Q: What does r2SCAN+rVV10 give for a free-standing (011) slab of monoclinic (P21/c) Hf₀.₅Zr₀.₅O₂ with 8 cation layers (Hf and Zr in alternate planes, at +1.5% biaxial strain, bare) (remark: not checked against measurements)?
A: The cation layer 7 effective coordination number (layers numbered from the higher-vacuum-level side) is 6.3 and the cation layer 8 effective coordination number (layers numbered from the higher-vacuum-level side) is 5.2.